DFT results

crystal & symmetry & system & method & a-axis lattice constant [Å] & lattice constant c [Å] & calculated density [g/cm^3] & mean nearest-neighbour distance [Å] & shortest center-to-vertex distance in the Sc coordination polyhedron [Å] & distance from Sc to its farthest first-shell neighbor [Å] \\
\hline
ScGaN2 & R-3m & at 8 GPa & DFT (PBEsol) & 3.075 & 14.60 & 5.948 & 2.139 & 2.180 & 2.180 \\